DFT results

| Compound | Case | Method | Remark | Result |
|---|---|---|---|---|
| a-SiO<sub>2</sub> at 4.1 OH nm⁻² with surface-bound O-Co(CO)<sub>2</sub>* from the CpCo(CO)2 + O-H* ligand-exchange step with cyclopentadiene elimination | reaction Co(CO)2* + H2 → CoH(CO)2* + H* (with that H on an atom that held the fragment), surface cell area 1.45 nm² | r²SCAN+rVV10 | one patch of a glass that a learned potential made; other bonds change too; the precursor's own reaction is doubtful; the slab has a lower form | q<sub>Bader</sub> of the reacting O atom at the transition state -1.47 e; q<sub>Bader</sub> of the reacting Co atom at the transition state 0.81 e |
| OH-terminated amorphous HfO<sub>2</sub> (6.7 OH nm⁻²) | reaction Hf(NMe2)4 → HfC8H24N4(H)* (in which the surface's O-H bond parts, with what it took from the surface in brackets; Hf(NMe2)4 = tetrakis(dimethylamido)hafnium) at a full inhibitor layer of pinacolborane (bound by HBpin + H* → BC6H12O2* + H2; 3.3 per nm²), surface cell area 1.19 nm² | r²SCAN+rVV10 | one patch of a glass that a learned potential made | q<sub>Bader</sub> of the reacting O atom at the transition state -1.34 e; q<sub>Bader</sub> of the reacting H atom at the transition state 0.54 e; q<sub>Bader</sub> of the reacting N atom at the transition state -1.18 e |